Calculated properties

HSE06 run on quartz (silicon(IV) oxide) in #154, C–Cu defect pair (C_{O}–Cu_{i}), total magnetic moment 1 μB for q = 0 and 0 μB for q = -1, metastable configuration at q = 0 finished: mass-weighted displacement ΔQ between charge states 0 and -1 = 9.01 amu^½ Å, largest shift in atomic position between the relaxed 0 and -1 charge states = 0.94 Å
HSE06 run on interstitial hydrogen in amorphous tin zinc oxide (Sn:Zn = 1:2) (remark: a learned potential made the glass; not checked against measurements; only 6 of 18 sites gave a value; in r2SCAN it would probably ionise first at some sites) finished: SD over sites of the lowest one-hop barrier from H on a metal to a hydroxyl, charge state -1 = 0.25 eV
rev-vdW-DF2 run on the reaction MoHCp(CO)3* → MoH(cyclo[CCHCHCHCH])(CO)3* + H* on Mo(110) precovered with 11.4 O per nm², 1.75 nm² cell (remark: this method missed its lab check on clean surfaces' barriers; a bond is so stretched that an adsorbate may be little more than its pieces; it may split as it lands; the layer has a lower arrangement that the search missed; the barrier may be far too high, as the path may not begin at the reactant's lowest pose) finished: activation energy (Ea) relative to the adsorbed reactant state = 2.36 eV
PBEsol on HSE06 geometries run on bixbyite In2O3 in Ia-3, Ga on In's site next to N on O's site, charge 0, spin 1/2, on the In site with 6 O at a mean 2.19 Å, about C1 symmetry, nucleus: O with 4 In at 2.15 to 2.22 Å, 2.88 Å from the atom with the most spin finished: isotropic ¹⁷O hyperfine constant A_iso = -5.13 MHz, anisotropic part b of the ¹⁷O hyperfine interaction (A∥ = a_iso + 2b) = -7.33 MHz, ¹⁷O nuclear quadrupole coupling e²Qq/h = 0.86 MHz, integrated spin magnetization in the atom's Voronoi volume = 0.043 electrons
LAK on r²SCAN geometries run on Ga-Zn-O in the amorphous phase (Ga:Zn at. ratio 5:1), O atom (bonded to 2 Ga and 1 Zn; 3.33 Å from the defect) at an O vacancy (charge +2; the missing O was bonded to 2 Ga and 1 Zn; nearest metals Zn at 2.2 Å, Ga at 2.4 Å, Ga at 2.9 Å, Zn at 3.3 Å and Ga at 3.3 Å) (remark: such values missed their lab check; a learned potential made the glass; includes a lasting rearrangement of the glass) finished: ¹⁷O quadrupolar coupling constant C_Q = 4.66 MHz
binary-encounter-Bethe (BEB) theory on Hartree-Fock orbitals with an ωB97M-V threshold run on gaseous SiN, name: silicon mononitride (remark: not checked against measurements) finished: Maxwell-averaged electron ionisation rate coefficient ⟨σv⟩ at Te = 2 eV = 1.7e-16 m³/s
LDA on rescaled PBEsol geometries run on MoSi2, large monolayer island on the (110) surface, C11b structure, unreconstructed, Wulff shape at 0 K from the step along [1-10], the step along [1-11], the step along [3-31] and the step along [001] (remark: the same calculation in r2SCAN+rVV10 missed its lab check; not converged with the slab's thickness or the k-mesh) finished: island shape anisotropy (largest width over smallest width) = 3.97, total length of steps along [1-10], normalized to the island perimeter = 75 %, total length of steps along [1-11], normalized to the island perimeter = 25 %, total length of steps along [3-31], normalized to the island perimeter = 0.0 %, total length of steps along [001], normalized to the island perimeter = 0.0 %
r²SCAN with half a core hole run on amorphous In-Zn oxide (In:Zn = 1:5), O atom (neighbours Zn at 1.92 Å (which has 4 O), Zn at 2.01 Å (4 O), Zn at 2.07 Å (4 O), Zn at 2.12 Å (5 O)), defect-free, quenched sample 6, 1 eV broadening, energy scale calibrated to ZnO's measured peak (remark: such values missed their lab check; a learned potential made the glass) finished: E_onset (O K-edge, σ = 0.25 Mb) = 531.78 eV, O K-edge XAS centroid (528–548 eV) = 538.68 eV, photon energy of the 1st of 4 absorption maxima at the oxygen K edge = 535.1 eV, energy of the 2nd of 4 maxima in the oxygen K-edge X-ray absorption spectrum = 537.6 eV, energy of the 3rd of 4 peaks in the O K-edge XAS spectrum = 543.5 eV, energy of the 4th of 4 peaks in the oxygen K-edge X-ray absorption spectrum = 547.1 eV
RPBE//r²SCAN+rVV10 run on Si0.5Ge0.5(100)-(2×1), with one H on each dimer atom, after adsorbing 2.4 HCl per nm², removal of one surface atom as SiCl3(g), cell area 1.23 nm² (remark: not checked against measurements; a rebuilt layer, which a real surface needn't reach; an upper bound; one random arrangement of the alloy) finished: E_removal (easiest site found, any ligands from the surface) = 2.18 eV
PBEsol run on clean (100) face of silicon with p(2×2)-ordered buckled dimers, band of the Si-N stretch of N bonded to two C and Si (mixed with the symmetric N-C stretch of CH3 bonded to N; one mode per cell) at the reacting site after the step SiMe3(NMe2) → SiMe3* + NMe2*, simulation cell of 1.2 nm² (remark: not checked against measurements; the product may have lower forms) finished: out-of-plane IR intensity per cell = 3.6 km/mol
transition-state theory on r²SCAN+rVV10 run on Ta2O5 (amorphous), reaction Ta-O + H2S → Ta-SH + H-O of one molecule with one Ta-O bond, one site chosen for a low-lying TS, d(Ta–O) = 1.84 Å, ∠Ta–O–Ta = 141°, 6 O on the attacked Ta, 2 Ta on the leaving O (remark: not checked against measurements; a learned potential made the glass; other bonds change too; may be several orders of magnitude too high; the search is unsure in glasses with a metal; includes the molecule's move from another atom, where it may react more easily; the attacked bond doesn't fully break; a higher saddle may lie on the way; no tunnelling or back reaction) finished: log₁₀ of the elementary-step rate constant in s⁻¹ once the molecule has reached the bond, at 25 °C = -0.4
CCSD(T)//ωB97X-D3(BJ) run on gaseous CrO2H(NMe2), name: (dimethylamido)hydridodioxochromium (remark: not checked against measurements; a large triples correction) finished: adiabatic IP (cation undergoes rearrangement) = 7.50 eV, VEA = 0.98 eV, electron affinity (adiabatic) = 1.69 eV
LAK on r²SCAN geometries run on Ga-Zn-O in the amorphous phase (Ga:Zn at. ratio 1:2), O atom (bonded to 1 Ga and 2 Zn at 1.79 to 1.93 Å), quenched structure 6, no defects (remark: such values missed their lab check; a learned potential made the glass) finished: ¹⁷O quadrupolar coupling constant C_Q = 4.19 MHz
r²SCAN+rVV10 run on β-Si3N4(0001) with 6.0 Cl and 6.0 NH per nm², band of the antisymmetric Si-N stretch of NH bonded to two Si (mixed with the bend of NH bonded to two Si; 9 modes per cell), simulation cell of 1.5 nm² (remark: such values missed their lab check in r2SCAN+rVV10) finished: intensity-weighted harmonic frequency ΣI_iω_i/ΣI_i = 967 cm-1
PBEsol on HSE06 geometries run on C (carbon) in #227, Mg–N defect pair (Mg_{C}–N_{C}), charge +1, spin 1, about C3v symmetry, nucleus: Mg with 1 N at 1.80 Å and 11 C at 1.87 to 2.55 Å, part of the defect, 1.87 Å from the atom with the most spin finished: ²⁵Mg nuclear quadrupole coupling constant = -14.5 MHz, integrated spin magnetization in the atom's Voronoi volume = 0.124 electrons
LAK with a full core hole on r²SCAN geometries run on amorphous In-Ga-Zn oxide (In:Ga:Zn = 1:3:6), O atom (neighbours Ga at 1.87 Å (which has 4 O), Ga at 1.94 Å (4 O), Zn at 2.02 Å (4 O), In at 2.28 Å (6 O)), defect-free, quenched sample 6, 1 eV broadening, energy scale calibrated to ZnO's measured peak (remark: not checked against measurements; a learned potential made the glass) finished: σ_peak (O K-edge absorption, 1st of 2 peaks) = 0.99 Mb, O K-edge XANES peak height (absolute cross section, 2nd of 2 peaks) = 1.18 Mb
PBEsol on HSE06 geometries run on HfO2 in Pca21, Ti on Hf's site next to interstitial H, charge -2, spin 1/2, about C1 symmetry, nucleus: O with 1 Ti at 2.12 Å and 3 Hf at 2.13 to 2.23 Å, 2.12 Å from the atom with the most spin (remark: the electron may be partly the host's own) finished: isotropic ¹⁷O hyperfine constant A_iso = 3.45 MHz, anisotropic part b of the ¹⁷O hyperfine interaction (A∥ = a_iso + 2b) = -1.90 MHz, ¹⁷O nuclear quadrupole coupling e²Qq/h = -0.83 MHz, integrated spin magnetization in the atom's Voronoi volume = 0.017 electrons
RPBE//rev-vdW-DF2 run on the reaction Si3H8* → SiH3SiH2* + SiH3* on Si-terminated PtSi(011) (axes b < a < c) precovered with 3.8 CH2CHCH2 per nm², 1.58 nm² cell (remark: the layer rearranges into a higher form than its reference, and a lower one may exist; a lower path, on which other bonds change too, may exist) finished: reverse barrier referenced to the products adsorbed separately = 3.31 eV, Ea,app (from the gas-phase reactant) = 3.10 eV
PBE0-D3(BJ) on r²SCAN+rVV10 geometries run on SnO2 (amorphous), one N2 molecule, at the minimum-energy site of one simulation cell, centre 2.63 Å from the closest atom of the guest-free glass, closest contact N···O = 2.61 Å (remark: not checked against measurements; a learned potential made the glass; for the intact gas, which may also react with the glass) finished: solution energy E_sol (gas-phase reference, negative = bound) = -0.03 eV
optB88-vdW//rev-vdW-DF2 run on SiH3N(CH3)2* → SiH2N(CH3)2* + H* on the Si-terminated CoSi2(111) surface with 1.3 iPr-amd/nm² preadsorbed, 1.49 nm² cell, iPr-amd: N,N'-diisopropylacetamidinate (remark: the same calculation in rev-vdW-DF2 missed its lab check on clean surfaces' barriers; the clean surface was searched harder than the layer; the clean surface's cell may differ in width; the clean surface's value is doubtful) finished: transition-state energy relative to that on the clean surface, both referenced to the gas phase = 0.80 eV
PBEsol at r²SCAN's lattice run on zinc-blende InP in F-43m, O on P's site next to a vacancy of In, charge -2, C3v symmetry, local vibrational mode: the highest of 2, 2-fold degenerate (remark: the cell may be too small) finished: harmonic wavenumber for a supercell of 64 lattice sites with single-k-point sampling = 400 cm-1
PBEsol run on single quintuple layer of In2SeTe2 in the α-In2Se3 type with Se-In-Te-In-Te atomic sheets from the bottom, top-tetrahedral reversed form strained to the lattice of the bottom-tetrahedral polar form (remark: not checked against measurements) finished: V(top vacuum) − V(bottom vacuum) = 1.239 V
r2SCAN run on amorphous oxide with a metal composition of In:Ga:Zn = 2:3:1, Ga atom (with a share of the trapped electrons; neighbours O at 1.87, 1.89 and 1.90 Å; nearest metal Ga at 2.60 Å; 1.55 Å from the defect) at an O vacancy with one H 2.1 Å away (charge -1; as H on metal; the missing O was bonded to 1 In and 2 Ga; the metals nearest to the vacant site are Ga at 1.6 Å, Ga at 1.6 Å, In at 2.3 Å, Ga at 3.5 Å and Ga at 3.8 Å) (remark: a learned potential made the glass; metals trap two of the electrons, and in HSE06 such forms are almost never as stable as charge +1) finished: Δns in the atomic sphere relative to the same atom without the defect = 0.07
HSE06 run on w-aluminium nitride, B–Zr defect pair (B_{Al}–Zr_{Al}), charge 0, spin 1/2, about C1 symmetry, nucleus: B with 4 N at 1.59 to 1.72 Å, part of the defect, 3.15 Å from the atom with the most spin finished: CQ(¹¹B) = 0.55 MHz, asymmetry of the EFG tensor = 0.76, integrated spin magnetization in the atom's Voronoi volume = 0.019 electrons, s-projected spin magnetization within the atom's PAW sphere = 0.006 electrons, PAW-sphere p spin population of the atom = 0.012 electrons
r²SCAN+rVV10 run on GaN(10-10) surface with each top-layer Ga capped by one NH2 and each top-layer N by one H, band of the symmetric Si-C stretch of CH3 bonded to Si (one mode per cell) at the reacting site after the step N-H* + SiMe3(NMe2) → N-SiMe3* + HNMe2, simulation cell of 1.0 nm² (remark: the product may have lower forms) finished: ω_harm = 627 cm-1, harmonic band position after H → D exchange = 558 cm-1
r²SCAN with semicore states run on In-Ga-O in the amorphous phase (In:Ga at. ratio 1:2), Ga atom (bonded to 4 O at 1.80 to 1.91 Å) (the highest in coupling of 3 such), quenched structure 7, no defects (remark: such values missed their lab check; a learned potential made the glass) finished: C_Q(⁷¹Ga) = 18.2 MHz
BEEF-vdW on rescaled rev-vdW-DF2 geometries run on B in a subsurface interstitial site below the Ni-terminated (100) face of Ni2Si in the δ phase, b < a < c setting, B coverage 1.9 nm⁻², lowest-energy site 2.15–4.3 Å deep (remark: the same calculation in rev-vdW-DF2 missed its lab check on pure metals; a host atom moved far off its site; metastable, as a structure with a displaced host atom lies lower) finished: ΔE vs. B(ads) = 1.02 eV
DD-PBE0 on HSE06 geometries run on hexagonal La2O3 in P-3m1, Hf on La's site next to interstitial O, charge 0, spin 1/2, about Cs symmetry, nucleus: La with 7 O at 2.28 to 2.78 Å, 5.49 Å from the atom with the most spin (remark: this charge is never the stable one; the isotropic part lacks core polarization) finished: ¹³⁹La isotropic hyperfine coupling constant = 4.20 MHz, anisotropic ¹³⁹La hyperfine coupling constant b (A∥ = a + 2b) = 0.61 MHz
PBE0-D3(BJ) on r²SCAN+rVV10 geometries run on La2Hf2O7 (amorphous), reaction La-O + H2O → La-OH + H-O of one molecule with one La-O bond, one 2.42 Å bond, chosen for its low-lying saddle point, between the attacked La (bonded to 6 O) and the leaving O (bonded to 1 Hf and 2 La, at 104° and 131° to the bond) (remark: the same calculation in r2SCAN+rVV10 missed its lab check on reaction energies; a learned potential made the glass; other bonds change too; the search is unsure in glasses with a metal; the attacked bond doesn't fully break; the energy may include a settling of the glass) finished: overall reaction energy from the free gas molecule and guest-free glass to the product (negative if downhill) = -1.26 eV
HSE06 ΔSCF run on SiO2 on the (001) surface of Si0.75Ge0.25 constrained in plane to the silicon lattice, O atom (bonded to 2 Si at 1.62 to 1.68 Å with an angle of 124°; 2.6 Å from the defect's centre; 1.5 Å into the amorphous SiO2 from the interface) at an O vacancy (charge 0; 1.8 Å into the amorphous SiO2 from the interface) in a stack (remark: atoms' shifts narrowly missed their lab check; one small model of the interface; the alloy is an ordered stand-in) finished: O 1s XPS peak shift toward higher binding energy from the average position inside the amorphous SiO2 before the defect is introduced = -1.15 eV
RPBE + transition-state theory with a kT/h prefactor run on trivalent Si center back-bonded to two Si atoms and one O atom near the Si(001)/HfSiO4 interface, 0.7 Å into the Si from interface 1, the upper (001) face of Si against HfSiO4, total charge 0, reaction: Si• + H2O → Si-OH + H (remark: one path at one site in one model; the released atom ends up bonded, not free; more than one step, with one saddle converged; not checked against measurements) finished: log10 of the ZPE-corrected reverse rate constant in s⁻¹ at 125 °C = 4.1, log10 of the ZPE-corrected reverse rate constant in s⁻¹ at 400 °C = 8.0
ωB97M-V/SMD//B3LYP-D4 run on the aqueous cleavage of the Si-Ge bond of Si(OH)3-Ge(GeH3)3 (a cluster model of SiGe) by F⁻, 3 further explicit waters, etchant at 1 mol/L, associative path (remark: this method missed its lab check) finished: G(product complex) − G(separated reactants) at 25 °C = -60.3 kJ/mol